{"compound": "gaseous Zr(iPr)Cl3⁺", "system": "doublet, cation of: trichloro(isopropyl)zirconium", "method": "ωB97X-D3(BJ)", "Zr-C distance (center to ligand) [Å]": 2.406, "shortest Zr-Cl distance (center to ligand) [Å]": 2.276, "longest Zr-Cl distance (center to ligand) [Å]": 2.288, "smallest C-Zr-Cl angle [degrees]": 104, "largest C-Zr-Cl angle [degrees]": 116, "smallest Cl-Zr-Cl angle [degrees]": 109}
{"compound": "gaseous ZrMeCl2⁺", "system": "singlet, cation of: dichloro(methyl)zirconium", "method": "ωB97X-D3(BJ)", "Zr-C distance [Å]": 2.119, "Zr-Cl distance (center to ligand) [Å]": 2.256, "C-Zr-Cl angle [degrees]": 104, "Cl-Zr-Cl angle [degrees]": 111}
{"compound": "gaseous ZrEt(OMe)3", "method": "PBE0-D3(BJ)", "Zr-C distance (centre to ligand) [Å]": 2.242, "Zr-O distance (centre to ligand) [Å]": 1.922, "intrinsic atomic orbital charge on the central Zr [e]": 1.55, "Bader charge on the central Zr [e]": 2.51}
{"compound": "gaseous ZrPh(NMe2)3", "method": "PBE0-D3(BJ)", "Zr-C distance (centre to ligand) [Å]": 2.270, "Zr-N distance (centre to ligand) [Å]": 2.032, "intrinsic atomic orbital charge on the central Zr [e]": 1.34, "Bader charge on the central Zr [e]": 2.33}
{"compound": "gaseous Zr(CH2tBu)(NMe2)3", "method": "PBE0-D3(BJ)", "Zr-C distance (centre to ligand) [Å]": 2.276, "Zr-N distance (centre to ligand) [Å]": 2.033, "intrinsic atomic orbital charge on the central Zr [e]": 1.35, "Bader charge on the central Zr [e]": 2.32}
{"compound": "gaseous ZrEtCl3", "method": "PBE0-D3(BJ)", "Zr-C distance (centre to ligand) [Å]": 2.172, "Zr-Cl distance (centre to ligand) [Å]": 2.334, "intrinsic atomic orbital charge on the central Zr [e]": 1.32, "Bader charge on the central Zr [e]": 2.30}
{"compound": "gaseous Zr(tBu)Cl3⁺", "system": "doublet, cation of: (tert-butyl)trichlorozirconium", "method": "ωB97X-D3(BJ)", "Zr-C distance (center to ligand) [Å]": 2.372, "shortest Zr-Cl distance (center to ligand) [Å]": 2.282, "longest Zr-Cl distance (center to ligand) [Å]": 2.293, "smallest C-Zr-Cl angle [degrees]": 103, "largest C-Zr-Cl angle [degrees]": 118, "smallest Cl-Zr-Cl angle [degrees]": 109}
{"compound": "gaseous ZrEt", "system": "name: ethylzirconium", "method": "ωB97X-D3(BJ)", "remark": "a ground state's spin is unsure", "Zr-C distance (center to ligand) [Å]": 2.153}
{"compound": "gaseous Zr(CF3)Cl3", "method": "PBE0-D3(BJ)", "Zr-C distance (centre to ligand) [Å]": 2.289, "Zr-Cl distance (centre to ligand) [Å]": 2.310, "intrinsic atomic orbital charge on the central Zr [e]": 1.28, "Bader charge on the central Zr [e]": 2.33}
{"compound": "gaseous Zr(CH2SiMe3)Cl3⁻", "system": "doublet, anion of: trichloro(trimethylsilylmethyl)zirconium", "method": "ωB97X-D3(BJ)", "Zr-C distance (center to ligand) [Å]": 2.255, "Zr-Cl distance (center to ligand) [Å]": 2.440, "smallest C-Zr-Cl angle [degrees]": 97, "largest C-Zr-Cl angle [degrees]": 124, "smallest Cl-Zr-Cl angle [degrees]": 103, "largest Cl-Zr-Cl angle [degrees]": 132}
{"compound": "gaseous Zr(CF3)(OMe)3⁻", "system": "doublet, anion of: trimethoxo(trifluoromethyl)zirconium", "method": "ωB97X-D3(BJ)", "Zr-C distance (center to ligand) [Å]": 2.400, "Zr-O distance (center to ligand) [Å]": 1.991, "smallest C-Zr-O angle [degrees]": 85, "largest C-Zr-O angle [degrees]": 141, "smallest O-Zr-O angle [degrees]": 105, "largest O-Zr-O angle [degrees]": 144}
{"compound": "gaseous ZrMe2", "system": "name: dimethylzirconium", "method": "ωB97X-D3(BJ)", "remark": "a ground state's spin is unsure", "Zr-C distance (center to ligand) [Å]": 2.212, "C-Zr-C angle [degrees]": 119}